Computed values

We ran r²SCAN on the (11-20) surface plane of YScCSe (P63mc) (5.4-Å-thick slab) and found that its calculated energy gap is 0.62 eV. We ran r²SCAN+D3(BJ)-ATM on In5N3P2 (R3m) and found that its calculated energy gap is 0.00 eV. We ran HISS+SOC on the (0001) surface plane of Au2Ga2Sb (P63/mmc) (12.8-Å-thick slab) and found that its calculated energy gap is 0.00 eV. When the (10-10) surface plane of Y6RuGa2 (P-62m) (6.7-Å-thick slab) is calculated with GGA-PBEsol, the calculated energy gap is 0.00 eV.